[transition-state theory on HSE06-D3(BJ)//r2SCAN+rVV10] amorphous Si3N4 with 4.3×10¹⁴ cm⁻² NH2 and 4.3×10¹⁴ cm⁻² NH, reaction N-H* + HfCl4 → N-HfCl3* + HCl at a full inhibitor layer of methanesulfonic acid (bound by MeSO3H + NH2* → CH3SO3* + NH3; 3.4 per nm²), less one molecule per cell,, lateral cell area 1.16 nm², under 10 Pa of gas (remark: not checked against measurements; an unconfirmed saddle; its edge-sharing tetrahedra may be unusually reactive; one patch of a glass that a learned potential made; the slab has a lower form; with estimated vibrations): Arrhenius activation energy of the reaction from the adsorbed state (250 °C) = 1.23 eV, log10 of the rate constant of the reaction from the adsorbed state in s⁻¹ (250 °C) = 1.2, log10 of the reverse rate constant in s⁻¹ (250 °C) = 7.5, log10 of the reaction probability per collision (250 °C) = -3.6
[transition-state theory on ωB97M-V//r2SCAN+rVV10] α-cristobalite SiO2(101) terminated by 4.9 non-geminal single silanol groups per nm², reaction O-SiMe3* + SiCl4 → O-SiCl3* + SiMe3Cl (inhibitor's displacement; following O-H* + SiMe3(NMe2) → O-SiMe3* + HNMe2; the grafted Si is bonded to one O of the surface), 1.63 nm² slab cell (remark: not checked against measurements): log10 of the rate of crossing the barrier in s⁻¹ (from the gas at 1 Torr, per free site, 100 °C) = -32.1, log10 of the rate of crossing the barrier in s⁻¹ (from the gas at 1 Torr, per free site, 200 °C) = -25.4, log10 of the rate of crossing the barrier in s⁻¹ (from the gas at 1 Torr, per free site, 300 °C) = -21.1, log10 of the rate of crossing the barrier in s⁻¹ (from the gas at 1 Torr, per free site, 400 °C) = -18.0, log10 of the rate constant of crossing the barrier in s⁻¹ (from the adsorbed state, 100 °C) = -26.8, log10 of the rate constant of crossing the barrier in s⁻¹ (from the adsorbed state, 200 °C) = -19.0
[harmonic transition-state theory on optB88-vdW//rev-vdW-DF2] the reaction Ni(C2H5)Cl* + H* → NiCl* + C2H6* on Ni(111) (remark: the same calculation in rev-vdW-DF2 missed its lab check on barriers; the saddle is only one stage's, and another may be higher; DFT didn't follow the whole path): log10 of the forward rate constant in s⁻¹ (200 °C, per site at unit coverages) = 7.9, log10 of the forward rate constant in s⁻¹ (300 °C, per site at unit coverages) = 8.9, log10 of the forward rate constant in s⁻¹ (400 °C, per site at unit coverages) = 9.6, log10 of the backward rate constant in s⁻¹ (300 °C, per site at unit coverages) = 9.5
[PBEsol] europium-doped tetragonal HfO2 (space group P42/nmc) with Eu on 12.5% of its cation sites and compensating vacancies on 3.12% of its O sites, 0 GPa, Hf28Eu4O62 quasirandom supercell, single configuration (remark: the same calculation in r2SCAN+rVV10 missed its lab check; the tetragonal cell is distorted, and is tetragonal only on average): mean static permittivity (at fixed strain) = 31.4, lowest principal static permittivity (at fixed strain) = 28.3, middle principal static permittivity (at fixed strain) = 30.1, highest principal static permittivity (at fixed strain) = 36.0
[DD-r2SCAN] baddeleyite-type HfO2, Br atom occupying an O lattice site, most stable configuration of each charge state (remark: the supercell may bias an open shell's anisotropy; not checked against measurements): slope of the formation energy with tensile biaxial strain in the (001) plane (charge 0) = -309 meV/%, slope of the formation energy with tensile strain under uniaxial stress along [100] (charge 0) = -51 meV/%
[LAK with a full core hole on r2SCAN geometries] amorphous InGaZnO4, O atom (of a hydroxyl; neighbours Ga at 1.88 Å (which has 4 O), Zn at 2.06 Å (5 O); H at 0.992 Å; 0.99 Å from the defect) at interstitial H (charge +1; as a hydroxyl; nearest metals Zn at 2.3 Å, Ga at 2.4 Å, Zn at 2.8 Å, In at 3.0 Å and Ga at 3.1 Å), 1 eV broadening, energy scale calibrated to ZnO's measured peak (remark: not checked against measurements; a learned potential made the glass; the structure isn't a minimum in HSE06; includes a lasting rearrangement of the glass): peak cross-section of the O K-edge absorption (1st of 3 peaks) = 0.97 Mb, peak cross-section of the O K-edge absorption (2nd of 3 peaks) = 1.35 Mb, peak cross-section of the O K-edge absorption (3rd of 3 peaks) = 1.16 Mb
[harmonic transition-state theory on RPBE//rev-vdW-DF2] cyclo[C(CC)CCC(CH)CHCH](ads) + O(ads) → cyclo[C(C)CCC(CC)CHCH](ads) + OH(ads) on Ru(10-15): log10 of the forward rate constant in s⁻¹ (200 °C, per site at unit coverages) = -4.0, log10 of the forward rate constant in s⁻¹ (300 °C, per site at unit coverages) = -0.9, log10 of the forward rate constant in s⁻¹ (400 °C, per site at unit coverages) = 1.2, log10 of the backward rate constant in s⁻¹ (300 °C, per site at unit coverages) = 3.1
[r2SCAN] amorphous Ga-Zn oxide (Ga:Zn = 1:5), Zn atom (bonded to 4 O; 3.84 Å from the defect) (the higher in shift of 2 such) at an O vacancy holding two H (charge +2; as one H on metal and a hydroxyl; the missing O was bonded to 4 Zn; nearest metals Zn at 2.1 Å, Zn at 2.2 Å, Zn at 2.3 Å, Zn at 2.8 Å and Zn at 3.7 Å) (remark: not checked against measurements; a learned potential made the glass; without the cell's charged background, about 0.2 eV higher per unit of positive charge; with the core hole its sign may differ): initial-state Zn 1s binding-energy shift (relative to its element's mean in the defect-free film) = 0.48 eV, initial-state Zn 1s binding-energy shift (relative to the same atom without the defect) = 0.51 eV
[ωB97X-D3(BJ)] gaseous APTES⁺, doublet, cation of: (3-aminopropyl)triethoxysilane: Hirshfeld charge on each CH3 group = 0.05 e, Hirshfeld spin population on the NH2 group = 0.74, lowest Hirshfeld spin population on one CH2 group = 0.00, highest Hirshfeld spin population on one CH2 group = 0.10, Hirshfeld spin population on the Si atom = 0.00, lowest Hirshfeld spin population on one O atom = 0.00
[PBEsol on HSE06 geometries] baddeleyite (ZrO2), interstitial C, charge -1, spin 1/2, about C1 symmetry, nucleus: O with 4 Zr at 2.13 to 2.34 Å, 2.62 Å from the atom with the most spin (remark: this charge is never the stable one): isotropic ¹⁷O hyperfine coupling a = -3.49 MHz, axial ¹⁷O hyperfine coupling b (A∥ = a + 2b) = -3.14 MHz, quadrupole coupling eQVzz/h of ¹⁷O = -0.61 MHz, net spin on the atom (in its Voronoi cell) = 0.022 electrons
[ωB97X-D3(BJ)] gaseous CF2ICF2I, name: tetrafluoro-1,2-diiodoethane: C-I bond length = 2.134 Å, C-F bond length = 1.341 Å, C-C distance = 1.548 Å
[r2SCAN] 3C-SiC (F-43m) with B on 3.7% of the C sites (1.8×10²¹ cm⁻³), periodic array of neutral dopants, at the undoped r2SCAN lattice, no spin-orbit coupling (remark: not checked against measurements): calculated band gap of the undoped host = 1.720 eV
[HSE06 ΔSCF on r2SCAN+rVV10 geometries] hydrogen-passivated Si(100)-2×1 surface with a single H on every dimer atom, C atom (in C5H6F3O2; bonded to 2 C and O) of reacted trifluoroacetylacetone (enol) (turned into C5H6F3O2 (with H from the slab, on Si)), surface coverage 0.85 nm⁻² (remark: its lab check passed, but had no case like this; other products may be lower): core-level C 1s binding energy (from the vacuum level of the adsorbate-free surface, calibrated to one measured line) = 291.24 eV
[harmonic transition-state theory on optB88-vdW//rev-vdW-DF2] the reaction Al(N(CH3)2)F* → AlF* + N(CH3)2* on Al/Co-terminated CoAl(110) (remark: the same calculation in rev-vdW-DF2 missed its lab check on barriers): log10 of the forward rate constant in s⁻¹ (200 °C) = 6.3, log10 of the forward rate constant in s⁻¹ (300 °C) = 7.3, log10 of the forward rate constant in s⁻¹ (400 °C) = 8.1, log10 of the backward rate constant in s⁻¹ (300 °C, per site at unit coverages) = 9.6
[r2SCAN] Re at the Σ17 (530)[001] symmetric tilt grain boundary in bcc Mo, substituting on the most open Mo site, one solute atom per 0.87 nm² (remark: this method missed its lab check): segregation energy from a substitutional site in bulk Mo (negative if bound) = 0.05 eV
[r2SCAN+rVV10] AlN (wurtzite), La content 33.3% of cation sites, (0001) growth plane, 0% biaxial strain, disorder represented by a single quasi-random Al32La16N48 supercell: density = 4.874 g/cm³, effective polar phonon frequency (perpendicular to c) = 404 cm-1, effective polar phonon frequency (along c) = 383 cm-1
[r2SCAN+rVV10] short-circuited Ru(0001)/Hf0.5Zr0.5O2(111)/Ru(0001) capacitor with a polar Pca2_1 film, 6 cation planes thick, ordered alloy, hcp Ru strained to fit the film, abrupt single-domain model, polarization counted from cubic fluorite, with 1/2 O removed and 1/2 F added for each outermost cation at its top interface, polarized toward the top interface, planes counted from the interface that the polarization points away from (remark: not checked against measurements): density of states at the Fermi level in cation plane 1 = 0.099 per eV per cation, density of states at the Fermi level in cation plane 2 = 0.0058 per eV per cation, density of states at the Fermi level in cation plane 3 = 0.00029 per eV per cation, density of states at the Fermi level in cation plane 4 = 0.00032 per eV per cation, density of states at the Fermi level in cation plane 5 = 0.0076 per eV per cation, density of states at the Fermi level in cation plane 6 = 0.18 per eV per cation
[RPBE] HCHO adsorbed on the clean Cu(111) surface, not dissociated, surface concentration 1.14E14 cm-2: shortest bond from adsorbate C to surface Cu = 2.15 Å
[ωB97M-V//ωB97X-D3(BJ)] complex between the products SiCl3(CH2CHCH3) and Si(OH)(OSiH3)3 of the gas-phase reaction of SiCl3(CH2CH2CH3) with Si(O)(OSiH3)3, doublet; second reactant: a molecular model of a non-bridging oxygen, which is an Si-O radical; surface modeled: silica (remark: not checked against measurements): enthalpy at 298 K relative to the separated reactants = -131.9 kJ/mol
[r2SCAN] interstitial H at the metastable form of the coincidence interface of Al3Sc(111) with N-terminated wurtzite AlN(000-1), 1 solute per 1.16 nm², 4:13 surface unit cell match, twist angle 13.9°, AlN strain 3.2% and 3.2% (remark: not checked against measurements; an idealized interface, with no sites tried inside the AlN; the clean interface may be only metastable; the conductor would break within itself first; the fracture surfaces are metastable): free-surface segregation energy from an interstitial site in bulk Al3Sc (negative if bound) (solute on the Al3Sc fracture surface) = -1.78 eV
[PBEsol ΔSCF on r2SCAN+rVV10 geometries] ZnO(0001) (wurtzite, hydroxylated, 5.6 bridging OH/nm²), C atom (in C5H7O2; bonded to 3 H and C; one of 2 alike) of reacted acetylacetone (enol) (split into C5H7O2 (on Zn) and H (on O)), surface coverage 0.92 nm⁻² (remark: not checked against measurements; the slab has an unscreened polarization field; other products may be lower): core-level C 1s binding-energy shift (relative to C bonded to 3 H and C in gaseous Hacac, 1.50 Å from its heavy neighbour) = -2.01 eV
[RPBE//rev-vdW-DF2] Cl adatom on Si-terminated HfSi(210) (lattice parameters b < c < a) (remark: the same calculation in rev-vdW-DF2 missed its lab check): adsorption energy (negative if bound) = -3.65 eV, formation energy (against HCl(g) and H2(g)) = -1.45 eV
[B3LYP-D4/C-PCM] second transition state for cleavage of the Ge–Si bond in the SiGe cluster model GeH(OH)2-SiH3 by HF2⁻ in water, 3 further explicit waters, etchant at 1 mol/L, direct path with no adduct; at this point: 3 H transfers: Ge-Si distance (bond to the leaving group) = 4.143 Å, magnitude of the imaginary frequency = 985 cm-1
[CCSD(T)//ωB97X-D3(BJ)] gas-phase dissociative ionization e⁻ + OsMe → Os + CH3⁺ + 2 e⁻ (remark: not checked against measurements): thermochemical threshold energy at 0 K = 12.17 eV